## solid Nb(C5H15N2Si)(NtBu)(NMe2)2 (C5H15N2Si has SMILES CN(C)[N-][Si](C)(C)C), P21/c molecular solid, 8 f.u. in each primitive cell, hypothetical packing borrowed from the analogous tantalum compound
rev-vdW-DF2 results
mean Nb-N bond length: 2.053 Å
shortest intermolecular C-H contact: 2.66 Å
shortest intermolecular H-H contact: 2.16 Å
shortest intermolecular C-C contact: 3.48 Å
shortest intermolecular Nb-C contact: 4.25 Å